First-principles data

When heavily doped Si (Fd-3m) with Al substituting for 1.56% of the host atoms (7.7×10²⁰ cm⁻³) (neutral dopants in a periodic supercell, undoped r2SCAN lattice parameters, without SOC) is calculated with HSE06 on r²SCAN geometries (remark: not checked against measurements), the Fermi energy below the valence band edge for jellium doping of the pure host to the same hole density is 0.259 eV. When gallium-doped 4H-SiC (P6_3mc) containing 1.0×10²¹ cm⁻³ of substitutional Ga_Si (2.08% of that sublattice) (ordered neutral h-site dopants, 4 C neighbors, undoped-host lattice (r2SCAN), site sym. 3m, w/o SOC) is calculated with DFT (r2SCAN) (remark: not checked against measurements; another form is close in energy, and other methods may prefer it), the Fermi level depth below the valence band maximum (undoped host, rigid-band approximation, same hole concentration) is 0.163 eV and the density of states at the Fermi energy for a rigid-band model of the pristine host with equal hole density is 9.3e+21 per eV per cm³. When the P63mc phase of GaN incorporating 1.2×10²¹ Mg atoms per cm³ in place of 2.78% of its Ga atoms (neutral dopants in a periodic supercell, undoped r2SCAN lattice parameters, without SOC) is calculated with LAK on r²SCAN geometries (remark: not checked against measurements), the VBM position above EF is 0.135 eV and the EC − EF is 2.871 eV. When 2H-MoS₂:V (P63/mmc, [V] = 7.7×10²⁰ cm⁻³, 4.17% of Mo sites) (bulk layered structure, periodically repeated neutral impurities, r2SCAN+rVV10 lattice of the pure host, spin-orbit coupling not included) is calculated with TASK on r²SCAN+rVV10 geometries (remark: not checked against measurements), the Fermi level depth below the valence band maximum (undoped host, rigid-band approximation, same hole concentration) is 0.400 eV and the density of states at the Fermi energy for a rigid-band model of the pristine host with equal hole density is 3.2e+21 per eV per cm³. We ran DFT (r2SCAN) on GaN (P63mc) with Mg on 1.39% of the Ga sites (6.1×10²⁰ cm⁻³) (periodic array of neutral dopants, at the undoped r2SCAN lattice, no spin-orbit coupling) (remark: not checked against measurements) and found that its VBM position above EF is 0.088 eV and its EC − EF is 2.421 eV. When 2H-WSe₂ (P63/mmc) substitutionally doped with arsenic to 6.7×10²⁰ cm⁻³ (2.08% of the selenium sites) (bulk layered structure, periodically repeated neutral impurities, r2SCAN+rVV10 lattice of the pure host, spin-orbit coupling not included) is calculated with TASK on r²SCAN+rVV10 geometries (remark: not checked against measurements), the Fermi level depth below the valence band maximum (undoped host, rigid-band approximation, same hole concentration) is 0.300 eV and the density of states at the Fermi energy for a rigid-band model of the pristine host with equal hole density is 5.4e+21 per eV per cm³. We ran LAK on r²SCAN geometries on Si (Fd-3m) with B on 3.12% of the Si sites (1.5×10²¹ cm⁻³) (periodic array of neutral dopants, at the undoped r2SCAN lattice, no spin-orbit coupling) (remark: not checked against measurements) and found that its VBM position above EF is 0.391 eV and its EC − EF is 1.513 eV. We ran TASK on r²SCAN geometries on GaAs:Zn (F-43m, [Zn] = 1.4×10²¹ cm⁻³, 6.25% of the Ga sublattice) (neutral dopants in a periodic supercell, undoped r2SCAN lattice parameters, without SOC) (remark: not checked against measurements) and found that its VBM position above EF is 0.340 eV and its EC − EF is 1.880 eV. When 2H-WS₂ (P63/mmc) substitutionally doped with niobium to 7.7×10²⁰ cm⁻³ (4.17% of the tungsten sites) (bulk layered structure, periodically repeated neutral impurities, r2SCAN+rVV10 lattice of the pure host, spin-orbit coupling not included) is calculated with LAK on r²SCAN+rVV10 geometries (remark: not checked against measurements), the VBM position above EF is 0.413 eV and the EC − EF is 1.554 eV. When Si₃Ge:Al (P-4m2, [Al] = 7.5×10²⁰ cm⁻³, 2.08% of Si sites) (ordered alloy, periodic array of neutral dopants, site beside 2 Si and 2 Ge, at the undoped r2SCAN lattice, site symmetry mm2, no spin-orbit coupling) is calculated with HSE06 on r²SCAN geometries (remark: not checked against measurements; another form is close in energy, and other methods may prefer it), the VBM position above EF is 0.275 eV and the EC − EF is 1.091 eV. When InAs:Ge (F-43m, N_Ge = 5.6×10²⁰ cm⁻³, 3.12% of As sites) (neutral dopant repeated periodically, cell clamped at the dopant-free r2SCAN+rVV10 lattice, SO coupling ignored) is calculated with HSE06 on r²SCAN geometries (remark: not checked against measurements), the VBM position above EF is 0.178 eV and the EC − EF is 0.511 eV. When 4H-SiC (P63mc) with B on 6.25% of the Si sites (3.0×10²¹ cm⁻³) (periodic array of neutral dopants, site beside 4 C (hexagonal), at the undoped r2SCAN lattice, site symmetry 3m, no spin-orbit coupling) is calculated with LAK on r²SCAN geometries (remark: not checked against measurements; another form is close in energy, and other methods may prefer it), the Fermi level depth below the valence band maximum (undoped host, rigid-band approximation, same hole concentration) is 0.338 eV and the density of states at the Fermi energy for a rigid-band model of the pristine host with equal hole density is 1.4e+22 per eV per cm³. We ran LAK on r²SCAN geometries on heavily doped Si (Fd-3m) with Al substituting for 1.85% of the host atoms (9.2×10²⁰ cm⁻³) (neutral dopants in a periodic supercell, undoped r2SCAN lattice parameters, without SOC) (remark: not checked against measurements) and found that its VBM position above EF is 0.272 eV and its EC − EF is 1.297 eV. When 2H-WS₂ (P63/mmc) substitutionally doped with phosphorus to 7.7×10²⁰ cm⁻³ (2.08% of the sulfur sites) (bulk layered structure, periodically repeated neutral impurities, r2SCAN+rVV10 lattice of the pure host, spin-orbit coupling not included) is calculated with TASK on r²SCAN+rVV10 geometries (remark: not checked against measurements), the VBM position above EF is 0.412 eV and the EC − EF is 1.696 eV. We ran TASK on r²SCAN geometries on SiGe:B (F-43m, N_B = 3.7×10²⁰ cm⁻³, 1.56% of Ge sites) (ordered alloy, periodically repeated neutral dopants, lattice constants fixed at the undoped r2SCAN values, no SOC) (remark: not checked against measurements) and found that its VBM position above EF is 0.210 eV and its EC − EF is 1.301 eV. We ran DFT (r2SCAN) on heavily doped Ge (Fd-3m) with Ga substituting for 1.85% of the host atoms (8.1×10²⁰ cm⁻³) (periodic dopants in the neutral charge state, undoped r2SCAN lattice vectors, spin-orbit effects omitted, bottom of the conduction band taken at L) (remark: not checked against measurements) and found that its Fermi level depth below the valence band maximum (undoped host, rigid-band approximation, same hole concentration) is 0.364 eV and its density of states at the Fermi energy for a rigid-band model of the pristine host with equal hole density is 3.7e+21 per eV per cm³. When Si₃Ge:Al (P-4m2, [Al] = 2.5×10²⁰ cm⁻³, 0.694% of Si sites) (ordered alloy, periodic array of neutral dopants, site beside 2 Si and 2 Ge, at the undoped r2SCAN lattice, site symmetry mm2, no spin-orbit coupling) is calculated with DFT (r2SCAN) (remark: not checked against measurements; another form is close in energy, and other methods may prefer it), the VBM position above EF is 0.153 eV and the EC − EF is 0.669 eV. We ran HSE06 on r²SCAN geometries on SiGe:B (F-43m, N_B = 7.3×10²⁰ cm⁻³, 3.12% of Ge sites) (ordered alloy, periodically repeated neutral dopants, lattice constants fixed at the undoped r2SCAN values, no SOC) (remark: not checked against measurements) and found that its Fermi level depth below the valence band maximum (undoped host, rigid-band approximation, same hole concentration) is 0.291 eV and its density of states at the Fermi energy for a rigid-band model of the pristine host with equal hole density is 4e+21 per eV per cm³. When 2H-MoSe2 (P63/mmc) with V on 3.12% of the Mo sites (5.0×10²⁰ cm⁻³) (bulk layered crystal, periodic array of neutral dopants, at the undoped r2SCAN+rVV10 lattice, no spin-orbit coupling) is calculated with LAK on r²SCAN+rVV10 geometries (remark: not checked against measurements; the sampled k-points may miss some valleys), the Fermi energy below the valence band edge for jellium doping of the pure host to the same hole density is 0.243 eV. When 2H-MoTe₂ (P63/mmc) with 12.5% of the Mo atoms replaced by Nb (1.6×10²¹ cm⁻³) (bulk layered structure, periodically repeated neutral impurities, r2SCAN+rVV10 lattice of the pure host, spin-orbit coupling not included) is calculated with TASK on r²SCAN+rVV10 geometries (remark: not checked against measurements; the sampled k-points may miss some valleys), the Fermi energy below the valence band edge for jellium doping of the pure host to the same hole density is 0.234 eV. When diamond-cubic Ge (Fd-3m) with 3.12% of its atoms replaced by B (1.4×10²¹ cm⁻³) (periodic dopants in the neutral charge state, undoped r2SCAN lattice vectors, spin-orbit effects omitted, bottom of the conduction band taken at L) is calculated with TASK on r²SCAN geometries (remark: not checked against measurements), the Fermi energy below the valence band edge for jellium doping of the pure host to the same hole density is 0.540 eV. When SiGe (F-43m) with Ga on 6.25% of the Si sites (1.5×10²¹ cm⁻³) (ordered alloy, periodic array of neutral dopants, at the undoped r2SCAN lattice, no spin-orbit coupling) is calculated with LAK on r²SCAN geometries (remark: not checked against measurements), the VBM position above EF is 0.409 eV and the EC − EF is 1.423 eV. We ran TASK on r²SCAN geometries on Si3Ge (P-4m2) with Ga on 2.08% of the Si sites (7.5×10²⁰ cm⁻³) (ordered alloy, periodic array of neutral dopants, site beside 2 Si and 2 Ge, at the undoped r2SCAN lattice, site symmetry mm2, no spin-orbit coupling) (remark: not checked against measurements; another form is close in energy, and other methods may prefer it) and found that its Fermi energy below the valence band edge for jellium doping of the pure host to the same hole density is 0.317 eV. When 2H-WS₂ (P63/mmc) with 6.25% of the S atoms replaced by P (2.3×10²¹ cm⁻³) (bulk layered structure, periodically repeated neutral impurities, r2SCAN+rVV10 lattice of the pure host, spin-orbit coupling not included) is calculated with r²SCAN on r²SCAN+rVV10 geometries (remark: not checked against measurements), the Fermi energy below the valence band edge for jellium doping of the pure host to the same hole density is 0.725 eV.